Simulation summary

At the r2SCAN+rVV10 level, the band of the O-H stretch of weakly hydrogen-bonded OH bonded to Si (one mode per cell) at the reacting site before the step O-HfCl3* + H2 → O-HfHCl2* + HCl (earlier: HfCl4 binds at O-H and loses Cl as HCl) on OH-terminated α-cristobalite SiO₂(101) with 4.9 single Si-OH groups per nm² (A_cell = 1.6 nm²) (remark: such values missed their lab check in r2SCAN+rVV10) shows a harmonic wavenumber of 3776 cm-1 and a harmonic wavenumber with D in place of H of 2750 cm-1.